DFT results

When Ge substituting for Ga in Mn2CoGa (F-43m) (1 in 8) is calculated with DFT (PBEsol) (remark: doubtful), the N(E) within ~0.4 eV of EF is 0.542 states/eV per atom, the spin polarisation of the electronic states near the Fermi level is 53.79 %, the total spin magnetic moment of the cell is 17.07 μB and the maximum spin magnetic moment on a single atom is 2.500 μB.
We ran HSE06 hybrid DFT on Fe substituting for Rh (FeRh) (site 1 of 2) in NbRh (Pmma) (1 in 12) and found that its N(E) within ~0.4 eV of EF is 0.713 states/eV per atom.
We ran DFT (PBEsol) on Ta substituting for Ru (TaRu) in Ca₂Ru₂O₇ (I4₁/amd) (1 in 8) and found that its N(E) within ~0.4 eV of EF is 0.594 states/eV per atom.
We ran BEEF-vdW on Mg substituting for Sc (11-fold site) in Sc4Pt2Zn (R-3m) (1 in 16) and found that its N(E) within ~0.4 eV of EF is 0.762 states/eV per atom.
We ran r2SCAN meta-GGA on Ca3Pd4Al4 (I-42m) and found that its N(E) within ~0.4 eV of EF is 0.457 states/eV per atom.
We ran DFT-LDA on Na substituting for Y in tetragonal YC2 (I4/mmm) (1 in 8) and found that its N(E) within ~0.4 eV of EF is 0.236 states/eV per atom.
We ran r2SCAN+rVV10 on MgHfSb (Fmmm) and found that its N(E) within ~0.4 eV of EF is 0.423 states/eV per atom.
We ran OFR2 on a neutral Ca vacancy in Ca2RuRh3Si4 (P-4m2) (30-atom cell) and found that its N(E) within ~0.4 eV of EF is 0.411 states/eV per atom.
We ran r2SCAN meta-GGA on Zr₄V₂C₃N₃ (P3m1) (remark: doubtful) and found that its N(E) within ~0.4 eV of EF is 0.406 states/eV per atom, its spin polarisation of the electronic states near the Fermi level is 16.74 % and its maximum spin magnetic moment on a single atom is 1.586 μB.
When Ag substituting for Ir (AgIr) in Nb₆IrNi (Pm-3) (1 in 4) is calculated with OFR2, the N(E) within ~0.4 eV of EF is 0.981 states/eV per atom.
We ran vdW-DF2 on Mg₃Zn₈Sn (P3m1) and found that its N(E) within ~0.4 eV of EF is 0.307 states/eV per atom.
When V₂NAs (P6₃/mmc) is calculated with DFT-LDA, the N(E) within ~0.4 eV of EF is 0.785 states/eV per atom.